Computed values

## H diffusion along the [1-100] symmetric tilt boundary with a (11-21) boundary plane in hcp Ti
RPBE results
remark: the same calculation in r2SCAN missed its lab check
E_seg relative to the most stable bulk Ti site (negative = bound): 0.50 eV